| formula | symmetry | system | functional | remark | mean electron mass [m_e] | experiment |
|---|---|---|---|---|---|---|
| InF | Fm-3m | - | SCAN | - | 0.19 | - |
| ZnO | P3m1 | +3.6% biaxial strain in the (0001) plane | TASK | - | 0.25 | unstrained ZnO (P63mc): electron mass 0.29 m_e (single crystal, polaron mass, nearly isotropic, cyclotron resonance) |
| HfO6Pb2Sr | P4mm | - | TASK | - | 0.25 | - |
| R-niobium pentoxide | - | (010)-plane biaxial strain: +2%, cell clamped out of plane | r²SCAN | - | 0.74 | Nb2O5 (α): electron mass 4 m_e (oxygen-deficient, n-type, Seebeck effect) |
| KRb3Li4Te4 | I4mm | -1% biaxial strain in the (001) plane | GLLB-SC | - | 0.29 | - |
| BeCd3Se6Sn2 | P3m1 | - | HSE06 | - | 0.68 | - |
| Cd3Hg2S5 | Imm2 | ε_biax = +1.5% in the (001) plane | PBEsol | doubtful: the gap is so narrow that the bands may be inverted | 0.04 | - |
| Al4As3Sb | R3m | under uniaxial strain of +2% in the [0001] direction | HSEsol | - | 0.31 | - |
| CaSnC2O6 | R-3 | - | LDA | - | 1.15 | - |
| Pb4ZnSeTe4 | R3m | - | r²SCAN | - | 0.65 | - |
| bismuth oxysulfide | Pnnm | - | PBEsol+D3 | - | 0.18 | - |
| Cl4F2K2Te | I4/mmm | - | r²SCAN | - | 0.82 | - |
| B2GaLaO6 | R-3 | - | HSE06 | - | 1.69 | - |
| Rb2HgSe2 | C2/m | - | HSE06 | - | 0.35 | - |
| AsB2P | R3m | ε_biax = +2.4% in the (10-10) plane | GLLB-SC | - | 0.30 | - |
| CsScH2P2O8 | P21/c | +4.5% uniaxial strain along [100], other dimensions held | r2SCAN+D3(BJ) | - | 4.72 | - |
| CaClI | C2/m | - | PBEsol+D3(BJ) | doubtful | 0.70 | - |
| K2NiF4-type strontium orthostannate | I4/mmm | under 3 GPa | TASK | - | 0.43 | - |
| C24H15F6O8NS8 | P-1 | - | r2SCAN+rVV10 | - | 3.56 | - |
| BeZnSe2 | Cm | -0.8% uniaxial strain along [010] | PBEsol | - | 0.17 | - |
| C18H16N4O2 | P-1 | under 2 GPa | HSE06+D3(BJ) | doubtful | 8.04 | - |
| Ag2Al2S5Zn | Cm | - | r²SCAN | - | 0.23 | - |
| Cd2O8Pb3 | C2/m | in the unit cell of Cd2Sn3O8 | PBEsol | - | 0.16 | - |
| Al4CdSb4Se | R3m | under uniaxial strain of -2.4% in the [11-20] direction | LDA | - | 0.09 | - |
| GaAl3SbPAs2 | Imm2 | Imm2 order with 100% unlike pairs | r²SCAN | - | 0.17 | - |
| C17H10N5O8S4 | P-1 | - | rVV10 | doubtful | 6.83 | - |
| C7H4BrNS | P21 | at 4.5 GPa | optB88-vdW | - | 1.51 | - |
| Ga4AlAs3Sb2 | Imm2 | - | r²SCAN | - | 0.05 | - |
| C10H6O6 | C2/c | at 4.5 GPa | optB88-vdW | - | 2.18 | - |
| La4O12Ti3 | R-3 | +1.8% shear deformation between [11-20] and [1-100] | r²SCAN | - | 1.72 | - |
| MgPb2SeTe2 | I4/mmm | - | r²SCAN | - | 0.22 | - |
| AlNaSe2 | I-42d | - | HSE06 | - | 0.23 | - |